Computed values

The reaction O-H* + Ru(dmbd)(CO)3 → O-Ru(CO)3(dmbd·H)* (Ru(dmbd)(CO)3 = tricarbonyl(2,3-dimethylbutadiene)ruthenium) at a full inhibitor layer of butylphosphonic acid (bound by BuPO3H2 + OH* → PC4H10O3* + H2O; 3.4 per nm²) on a-SiO₂ (4.1 OH/nm²) (1.45 nm² of surface per supercell) was studied in rev-vdW-DF2//r2SCAN+rVV10 (remark: not checked against measurements; from a constrained structure, not a true saddle; one patch of a glass that a learned potential made; the slab has a lower form), where its transition-state energy relative to the separated reactants equals 4.94 eV and its energy barrier with respect to the adsorbed state equals 5.61 eV. The reaction [C3H4F3S]* + MoCl5 → Cl* + [C3H4F3S]MoCl4 at a full inhibitor layer of CF3C2H4SH (bound by CF3C2H4SH + NH2* → C3H4SF3* + NH3; 3.4 per nm²) on amorphous Si3N4 with 4.3 NH2 and 4.3 NH per nm² (1.16 nm² cell) was studied in rev-vdW-DF2//r2SCAN+rVV10 (remark: not checked against measurements; an unconfirmed saddle; its edge-sharing tetrahedra may be unusually reactive; one patch of a glass that a learned potential made; the slab has a lower form), where its transition-state energy relative to the separated reactants equals 0.81 eV and its energy barrier with respect to the adsorbed state equals 1.33 eV.